Calculated properties

Ni5As2 (Ibam) was studied in SevenNet-0 (machine-learned potential) (remark: without LO-TO splitting), where its highest optical phonon frequency at Γ equals 274 cm^-1.

Within DFT (PBEsol), CoNi3Al3 (Imm2) (remark: without LO-TO splitting) is found to have a highest optical phonon frequency at Γ of 378 cm^-1.

Within Stillinger-Weber (force field), ordered Cd₀.₂Zn₀.₈S₀.₄Se₀.₆ (R3m, rhombohedral) (remark: without LO-TO splitting) is found to have a highest optical phonon frequency at Γ of 434 cm^-1.

TiNbMo₂N₄ (titanium niobium molybdenum nitride) (P6̄m2, hexagonal) was studied in MACE-MPA-0 (machine-learned potential) (remark: without LO-TO splitting), where its highest optical phonon frequency at Γ equals 567 cm^-1.